Calculated properties

formula & symmetry & system & method & energy relative to the unstrained cell [meV/atom] & mean in-plane stress, positive in tension [GPa] \\
\hline
NiTi$_{7}$Si$_{8}$ & Pm, #6 & +2.4% equibiaxial strain in (001), other strain components zero & SevenNet-l3i5 (machine-learned potential) & 17.05 & 7.328 \\